Simulation summary

La2Ni3IrGe4 (No. 99) was studied in DFT-r2SCAN, where its shear modulus of elasticity equals 41 GPa and its elastic modulus (E) equals 110 GPa.
Within DFT-HSE06, Cd3BeS4 (I-42m) is found to have a formation energy of -0.8 eV per atom.
HfXe15N16H16O48F32 (Cm) was studied in DFT-HSE06, where its calculated band-gap energy (incl. SOC) equals 2.77 eV.
Within r2SCAN+rVV10, Ba3Au2 (No. 148) is found to have an elongation of the equilibrium crystal habit of 1.04, a Wulff shape flatness of 1, a proportion of the equilibrium particle surface occupied by the dominant facet type of 29 %, a weighted surface energy of the Wulff shape of 0.535 J/m^2, a formation energy of a 5-nanometer particle of -0.476 eV per atom and a sphericity of the Wulff shape of 0.97.